Calculated properties

Formula	Symmetry	Functional	Mean bond length at the Zn site for 12-fold coordination [Å]	Mean bond length at the Cd site for 12-fold coordination [Å]
Rh3Pt6ZnCd2	C2/m	r²SCAN	2.757	2.791